Computed values

BiTlTeSe in C2/m, no. 12 / PBEsol / mean Se–neighbor distance (6 nearest neighbors) 3.088 Å / mean Te–neighbor distance (6 nearest neighbors) 3.226 Å